Calculated properties

DFT (PBEsol) run on trigonal MgYNi₂Si₂ (#164), (112̄0) surface plane, slab thickness = 6.0 Å finished: near-Fermi-level density of states (DOS, window half-width ≈ 0.2 eV) = 0.648 states/eV per atom
HSE03 run on tetragonal MgYPd₂ (#123), Mg-site Pb, 1 out of 8 finished: near-Fermi-level density of states (DOS, window half-width ≈ 0.4 eV) = 0.372 states/eV per atom
GW (G₀W₀@r2SCAN) run on α-RbN₃ (#140), Rb-site Na, 1 out of 8 finished: theoretical largest eigenvalue gap in the neighborhood of the Fermi level = 7.311 eV, theoretical electronic gap between occupied and empty levels = 7.311 eV
r2SCAN meta-GGA run on hexagonal LaCuO₂ (#194), Cu-site Ni, 1 out of 8 finished: net spin magnetisation per cell = 1 μ_B, largest atomic spin magnetic moment = 0.884 μ_B
HSE06 hybrid DFT run on W₅Mo₄, (100)-oriented film, approx. thickness 9 Å, Co instead of the outermost W finished: E_vac − EF = 4.29 eV
HISS run on Fe5CoNi4 (P4/m), (110) surface, 7.9 Å film finished: E_vac − EF = 3.99 eV
r2SCAN meta-GGA run on HgZn4Te5 (I-4m2) finished: theoretical energy gap = 1.14 eV
HSE06 hybrid DFT run on orthorhombic Rh₅Ge₃ (#55) (remark: doubtful: it includes the strain energy of another functional's geometry) finished: ΔEf = -0.68 eV/atom
r2SCAN meta-GGA run on tetragonal Pt₅Ag₄ (#139), (110) surface plane, slab thickness = 12.0 Å finished: near-Fermi-level density of states (DOS, window half-width ≈ 0.2 eV) = 0.757 states/eV per atom
HSE06 hybrid DFT run on trigonal PbCdSnS₃ (#156) finished: theoretical largest eigenvalue gap in the neighborhood of the Fermi level = 0.934 eV, theoretical electronic gap between occupied and empty levels = 0.934 eV
r2SCAN+rVV10 run on monoclinic CaV₂O₅ (#11), vanadium-site Pb, 1 out of 8 (remark: doubtful: it includes the strain energy of another functional's geometry) finished: substitution energy E_sub = 5.37 eV
r2SCAN meta-GGA run on trigonal Hf₃Ti₂W₃C₄ (#156), neutral Hf vacancy (site 2 of 3), 48-atom simulation cell (remark: doubtful: the cells may differ in a second way, such as a distortion that only some of them made, so their differences needn't come from the stated change) finished: near-Fermi-level density of states (DOS, window half-width ≈ 0.4 eV) = 0.679 states/eV per atom